Calculated properties

At the MVS level, AuGeAs2 (C2/m, no. 12) ((010) plane strained biaxially by +1.5%) shows a density of states within about 0.2 eV of the Fermi level of 0.311 states/eV per atom and a mean Fermi velocity of 9.243 10⁵ m/s. According to DFT (PBEsol), NaAuSrSe2 (P2/c) has a hole mass (harmonic mean over directions) of 0.627 m_e, a shear modulus (Hill average) of 13.92 GPa, a Young's modulus (Hill average) of 36.78 GPa, a Poisson's ratio (Hill average) of 0.321 and a longitudinal speed of sound in a polycrystal of 3.020 km/s. At the DFT (r2SCAN) level, AlB4N5 (R3m, no. 160) ((0001) plane strained biaxially by +0.5%) shows a strain normal to the (0001) plane of -0.098 %. At the PET-OMAD-S (machine-learned potential) level, Sn3GaSr (I4mm, no. 107) shows a Poisson's ratio (Hill average) of 0.389, a longitudinal speed of sound in a polycrystal of 3.066 km/s, a transverse speed of sound in a polycrystal of 1.309 km/s and an elastic Debye temperature of 145.2 K.